DFT results

[HSEsol] rhombohedral MnPt3O8 (space group R-3m), nanosheet, 2-layer stack (remark: not the ground state): highest spin magnetic moment among all atomic sites = 3.126 μ_B
[PBEsol+D3(BJ)] (001)-oriented orthorhombic strontium orthosilicate surface (space group Fddd), 16.1 Å thick film: VBM depth below vacuum = 5.8 eV
[DFT-PBEsol] tetragonal SrCa2Al (space group P4/mmm): electronic density of states near the Fermi level (within about 0.4 eV) = 0.948 states/eV per atom
[MS-B86bl] (110)-oriented tetragonal Ta4WRu surface (space group P4/mmm), 6.8 Å thick film: electron work function = 4.5 eV
[TM] TaRuRhGa (space group I-4m2): computed bandgap energy = 0.0 eV
[DFT-PBEsol] orthorhombic Au6Ag5Ge (space group Immm), point defect Ag_Au× (next to 6 Ag, 4 Au and 2 Ge), supercell size: 36 atoms: electronic density of states near the Fermi level (within about 0.4 eV) = 0.308 states/eV per atom
[DFT-PBEsol] (10-10)-oriented trigonal HfZr2C3 surface (space group P-3m1), 5.7 Å thick film: surface energy = 4.0 J m⁻²
[vdW-DF3-opt1] orthorhombic SrHgSn (space group Cmc2_1), point defect C_i×, supercell size: 24 atoms (remark: doubtful: the cells may differ in a second way, such as a distortion that only some of them made, so their differences needn't come from the stated change): electronic density of states near the Fermi level (within about 0.4 eV) = 0.344 states/eV per atom